DFT results

r2SCAN+rVV10 predicts that monoclinic P21/c ZrO2 with 6.25% cation-site Gd doping and 1.56% of O sites vacant for charge compensation (in-plane lattice fixed to the polar phase's (001) plane at +2% biaxial strain, most stable orientation of this phase, one Zr30Gd2O63 special quasirandom structure) has a V per cation of 35.73 Å³ and a mean in-plane stress (tensile positive) of 0.0 GPa. r2SCAN+rVV10 predicts that monoclinic P21/c ZrO2 with 3.12% cation-site Mg doping and 1.56% of O sites vacant for charge compensation (in-plane lattice fixed to the polar phase's (111) plane at +1% biaxial strain, most stable orientation of this phase, one Zr31MgO63 special quasirandom structure) (remark: the monoclinic phase is strongly distorted) has a V per cation of 33.48 Å³ and a mean in-plane stress (tensile positive) of -4.2 GPa. r2SCAN+rVV10 predicts that Ge-substituted Pca2₁ ZrO2, 6.25% of cation sites ((001) film, εxx = εyy = -1%, single SQS cell (Zr30Ge2O64)) has a V per cation of 33.37 Å³, a mean anion polar displacement (fluorite reference) of 0.247 Å and a mean in-plane stress (tensile positive) of -4.1 GPa. r2SCAN+rVV10 predicts that Ti-substituted Pca2₁ ZrO2, 12.5% of cation sites (stress-free, single Zr28Ti4O64 special quasirandom structure, collective polarization reversal through the Pbcm intermediate with oxygen crossing the cation planes) has a volume per cation site (TS) of 32.50 Å³ and a calculated bandgap (at the transition state) of 3.44 eV. r2SCAN+rVV10 predicts that Ti-doped tetragonal ZrO2 (P42/nmc) with 12.5% of the cation sites substituted (in-plane lattice fixed to the polar phase's (001) plane at 0% biaxial strain, most stable orientation of this phase, one Zr28Ti4O64 special quasirandom structure) (remark: the tetragonal cell is distorted, and is tetragonal only on average) has a V per cation of 33.47 Å³ and a mean in-plane stress (tensile positive) of -1.1 GPa. r2SCAN+rVV10 gives erbium-doped wurtzite AlN (25% of cation sites) (cell relaxed to zero stress, single Al36Er12N48 SQS, lowest-energy polarization inversion path found with no imposed uniformity, 48 f.u.) (remark: 4f levels left out) a volume per cation site (TS) of 24.24 Å³, a c/a ratio at the transition state of 1.585 and a calculated bandgap (at the transition state) of 3.12 eV. r2SCAN+rVV10 gives wurtzite GaN with Be on 8.33% of the cation sites and Zr on 8.33% of the cation sites (stress-free, one quasi-random Ga40Be4Zr4N48 cell) a V per cation of 22.67 Å³, a c/a axial ratio of 1.615 and a mean internal coordinate u of 0.3789. r2SCAN+rVV10 predicts that polar orthorhombic (Pca21) HfO2 with Sc on 6.25% of the cation sites and Ta on 6.25% of the cation sites (stress-free, one quasi-random Hf28Sc2Ta2O64 cell, uniform polarization reversal with the polar and spacer layers swapping roles) has a volume per cation site (TS) of 34.92 Å³ and a calculated bandgap (at the transition state) of 4.69 eV. r2SCAN+rVV10 gives boron-doped GaN, hexagonal BN-like polymorph with planarity enforced, 4.17% cation-site doping (Ga46B2N48 SQS supercell, one configuration, coherent with wurtzite (0001) at 0% biaxial strain) a V per cation of 22.13 Å³, a c/a axial ratio of 1.634 and a mean in-plane stress (tensile positive) of -15.9 GPa. r2SCAN+rVV10 predicts that HfO2 (polar orthorhombic Pca2₁) doped with Co on 6.25% of the cation sublattice and charge-balanced by vacancies on 3.12% of O sites (unstressed, a single quasi-random Hf30Co2O62 supercell, uniform P reversal in which polar and spacer layers trade places) has a volume per cation site (TS) of 33.12 Å³ and a calculated bandgap (at the transition state) of 2.11 eV. r2SCAN+rVV10 gives yttrium-doped wurtzite AlN (16.7% of cation sites) ((0001) layer, +2% biaxial strain, one quasi-random Al40Y8N48 structure, lowest polarization-inversion path found with no constraint on the path, 48 formula units) a volume per cation site (TS) of 23.56 Å³, a c/a ratio at the transition state of 1.530 and a calculated bandgap (at the transition state) of 3.44 eV. r2SCAN+rVV10 predicts that Pca21-phase Hf0.5Zr0.5O2 doped with 12.5% Al and 6.25% Ce (cation-site basis) and containing 3.12% compensating O vacancies (O-site basis) (no applied stress, one SQS realization with cell contents Hf13Zr13Al4Ce2O62) has a V per cation of 33.26 Å³ and a mean anion polar displacement (fluorite reference) of 0.205 Å. r2SCAN+rVV10 predicts that Hf0.5Zr0.5O2 (polar orthorhombic Pca2₁) doped with Mn on 6.25% of the cation sublattice and charge-balanced by vacancies on 3.12% of O sites (no applied stress, one SQS realization with cell contents Hf15Zr15Mn2O62) has a V per cation of 33.55 Å³, a mean anion polar displacement (fluorite reference) of 0.265 Å and a total magnetic moment of the cell (spin only, ferromagnetic initialization) of 10 Bohr magnetons. r2SCAN+rVV10 gives Nb,N-codoped polar orthorhombic HfO2 (Pca2₁) with Nb on 3.12% of cation sites and N on 1.56% of anion sites (cell relaxed to zero stress, single Hf31NbO63N SQS, lowest-energy polarization inversion path found with no imposed uniformity, 32 f.u.) a volume per cation site (TS) of 32.79 Å³ and a calculated bandgap (at the transition state) of 3.64 eV. r2SCAN+rVV10 gives P42/nmc tetragonal Hf0.5Zr0.5O2, Sr on 3.12% of cation sites, compensating O vacancies on 1.56% of O sites (in-plane lattice fixed to the polar phase's (111) plane at -3% biaxial strain, most stable orientation of this phase, one Zr16Hf15SrO63 special quasirandom structure) (remark: the tetragonal cell is distorted, and is tetragonal only on average) a V per cation of 34.07 Å³ and a mean in-plane stress (tensile positive) of -1.7 GPa. r2SCAN+rVV10 predicts that tetragonal (P42/nmc) Hf0.5Zr0.5O2 with La on 12.5% of the cation sites and compensating vacancies on 3.12% of the O sites (clamped to the polar phase's (001) plane at +2% biaxial strain, in its own lowest orientation, one quasi-random Hf14Zr14La4O62 cell) (remark: the tetragonal cell is distorted, and is tetragonal only on average) has a V per cation of 35.80 Å³ and a mean in-plane stress (tensile positive) of 7.9 GPa. r2SCAN+rVV10 predicts that indium-doped Al0.83Sc0.17N, hexagonal BN-like polymorph with planarity enforced, 16.7% cation-site doping (no applied stress, one SQS realization with cell contents Al32Sc8In8N48) has a V per cation of 22.30 Å³ and a c/a axial ratio of 1.277. r2SCAN+rVV10 predicts that HfO2 (polar orthorhombic Pca2₁) doped with Ba on 3.12% of the cation sublattice and charge-balanced by vacancies on 1.56% of O sites ((111)-oriented film at -3% epitaxial strain, biaxial, one Hf31BaO63 special quasirandom structure, uniform switching through the t-phase) (remark: the tetragonal structure is no minimum here, so the path may pass by others) has a volume per cation site (TS) of 32.72 Å³ and a calculated bandgap (at the transition state) of 3.67 eV. r2SCAN+rVV10 predicts that layered hexagonal (held flat) AlN with Ca on 4.17% of the cation sites and Si on 4.17% of the cation sites (stress-free, one quasi-random Al44Ca2Si2N48 cell) has a V per cation of 19.78 Å³ and a c/a axial ratio of 1.258. r2SCAN+rVV10 predicts that polar orthorhombic (Pca21) HfO2 ((001) film at +1% biaxial strain) has a V per cation of 33.57 Å³, a mean anion polar displacement (fluorite reference) of 0.278 Å and a mean in-plane stress (tensile positive) of 4.8 GPa. r2SCAN+rVV10 predicts that HfO2 (polar orthorhombic Pca2₁) doped with Y on 6.25% of the cation sublattice and charge-balanced by vacancies on 1.56% of O sites ((111) film, εxx = εyy = +3%, single SQS cell (Hf30Y2O63)) has a V per cation of 34.61 Å³, a mean anion polar displacement (fluorite reference) of 0.223 Å and a mean in-plane stress (tensile positive) of 8.5 GPa. r2SCAN+rVV10 gives the P21/c monoclinic phase of HfO2 with Ti dopants occupying 6.25% of cation sites (in-plane lattice fixed to the polar phase's (111) plane at +3% biaxial strain, most stable orientation of this phase, one Hf30Ti2O64 special quasirandom structure) a V per cation of 33.29 Å³ and a mean in-plane stress (tensile positive) of 0.5 GPa. r2SCAN+rVV10 predicts that Hf0.5Zr0.5O2 (polar orthorhombic Pca2₁) doped with Gd on 12.5% of the cation sublattice and charge-balanced by vacancies on 3.12% of O sites ((111) film, εxx = εyy = 0%, single SQS cell (Hf14Zr14Gd4O62)) has a V per cation of 34.48 Å³, a mean anion polar displacement (fluorite reference) of 0.237 Å and a mean in-plane stress (tensile positive) of 0.6 GPa. r2SCAN+rVV10 gives layered hexagonal phase of AlN containing calcium at 25% and titanium at 25% of the cation sites, constrained to stay flat (no applied stress, one SQS realization with cell contents Al24Ca12Ti12N48) a V per cation of 23.33 Å³ and a c/a axial ratio of 1.251. r2SCAN+rVV10 gives ZrO2 (polar orthorhombic Pca2₁) doped with Sc on 6.25% of the cation sublattice and charge-balanced by vacancies on 1.56% of O sites ((111) film, εxx = εyy = -3%, single SQS cell (Zr30Sc2O63)) a V per cation of 32.76 Å³, a mean anion polar displacement (fluorite reference) of 0.288 Å and a mean in-plane stress (tensile positive) of -12.5 GPa. r2SCAN+rVV10 predicts that boron-doped wurtzite Al0.67Sc0.33N (2.08% of cation sites) (no applied stress, one SQS realization with cell contents Al31Sc16BN48) has a V per cation of 22.85 Å³, a c/a axial ratio of 1.520 and a mean internal coordinate u of 0.3963. r2SCAN+rVV10 gives Be/O co-substituted wurtzite GaN (4.17% of cation sites Be, 4.17% of anion sites O) (cell relaxed to zero stress, single Ga46Be2N46O2 SQS, lowest-energy polarization inversion path found with no imposed uniformity, 48 f.u.) a volume per cation site (TS) of 22.86 Å³, a c/a ratio at the transition state of 1.646 and a calculated bandgap (at the transition state) of 2.16 eV. r2SCAN+rVV10 gives tetragonal (P42/nmc) ZrO2 (clamped to the polar phase's (011) plane at +2% biaxial strain, in its own lowest orientation) a V per cation of 34.71 Å³ and a mean in-plane stress (tensile positive) of 5.5 GPa. r2SCAN+rVV10 predicts that La,Ta-codoped polar orthorhombic ZrO2 (Pca2₁) with 6.25% La and 6.25% Ta on the cation sites ((001) film, εxx = εyy = +2%, single SQS cell (Zr28La2Ta2O64)) has a V per cation of 35.47 Å³, a mean anion polar displacement (fluorite reference) of 0.249 Å and a mean in-plane stress (tensile positive) of 7.2 GPa. r2SCAN+rVV10 gives boron-doped wurtzite Al0.67Sc0.33N (16.7% of cation sites) ((0001) film, εxx = εyy = -2%, single SQS cell (Al24Sc16B8N48)) a V per cation of 21.34 Å³, a c/a axial ratio of 1.571, a mean internal coordinate u of 0.3994 and a mean in-plane stress (tensile positive) of -6.3 GPa. r2SCAN+rVV10 gives polar orthorhombic (Pca21) ZrO2 with C on 6.25% of the cation sites (stress-free, one quasi-random Zr30C2O64 cell, lowest unconstrained path found for polarization reversal in 32 formula units) a volume per cation site (TS) of 35.10 Å³ and a calculated bandgap (at the transition state) of 3.72 eV. r2SCAN+rVV10 predicts that polar orthorhombic (space group No. 29) ZrO2 with Ge on 6.25% of cation sites and uncompensated V_O on 1.56% of the O sublattice (zero pressure, single Zr30Ge2O63 SQS realization, uniform (no nucleation or domain walls) switching through the tetragonal phase) has a volume per cation site (TS) of 33.99 Å³ and a calculated bandgap (at the transition state) of 3.27 eV.